First-principles data

## amorphous InGaZnO4 of low density (5.24 g/cm³), Ga atom (neighbours O at 1.83, 1.83 and 1.87 Å; H at 1.62 Å; nearest metal Ga at 3.03 Å; 1.62 Å from the defect) at an O vacancy holding one H (charge -1; as H on metal; the missing O was bonded to 2 In and 1 Ga; nearest metals Ga at 1.8 Å, In at 2.2 Å, In at 2.5 Å, Ga at 3.2 Å and In at 3.5 Å)
HSE06 ΔSCF on r2SCAN geometries results
remark: not checked against measurements; a learned potential made the glass; metals trap two of the electrons, and in HSE06 such forms are almost never as stable as charge +1; includes a lasting rearrangement of the glass; without the cell's charged background, about 0.2 eV higher per unit of positive charge
Ga 2p XPS binding energy shift vs. the mean over Ga atoms in the defect-free film: 0.18 eV

## monoclinic gallium oxide, substitutional indium impurity at the gallium site, charge 0, on the Ga site with 6 O at 1.94 to 2.07 Å, atom: Ga with 6 O at 1.95 to 2.07 Å, 4.6 Å from the defect
r2SCAN ΔSCF results
remark: such values missed their lab check, which had only other elements
Ga 2p binding energy shift with respect to the corresponding site in the pristine bulk: 0.06 eV
Ga 2p core-level binding energy shift relative to the average over Ga sites in the perfect crystal: 0.01 eV
initial-state Ga 2p binding-energy shift with respect to the corresponding site in the pristine crystal: 0.06 eV
screening contribution to the Ga 2p binding-energy shift with respect to the corresponding site in the pristine crystal: 0.00 eV

## CuAu-type In0.5Ga0.5As, complex formed by a substitutional carbon impurity at the arsenic site and a hydrogen interstitial defect, In and Ga in alternate (001) planes (the real alloy is mostly random), charge 0, atom: Ga with 1 C at 2.00 Å and 3 As at 2.48 to 2.54 Å, 2.0 Å from the defect
PBEsol ΔSCF on r2SCAN geometries results
remark: such values missed their lab check, which had only other elements; one k-point can split like atoms by about 0.3 eV
EB(Ga 2p) − EB(Ga 2p, perfect crystal): -0.25 eV

## amorphous multicomponent oxide with In, Ga and Zn cations in a mole ratio of 1:3:2, Ga atom (neighbours O at 1.84, 1.85 and 1.90 Å; H at 1.53 Å; nearest metal Ga at 2.83 Å; 1.53 Å from the defect) at an O vacancy holding one H (charge -1; as H on metal; the missing O was bonded to 3 Ga; nearest metals Ga at 1.6 Å, Ga at 1.8 Å, Ga at 2.1 Å, Ga at 3.4 Å and Ga at 3.6 Å)
r2SCAN ΔSCF results
remark: not checked against measurements; a learned potential made the glass; metals trap two of the electrons, and in HSE06 such forms are almost never as stable as charge +1; without the cell's charged background, about 0.2 eV higher per unit of positive charge
Ga 2p XPS binding energy shift vs. the mean over Ga atoms in the defect-free film: -0.46 eV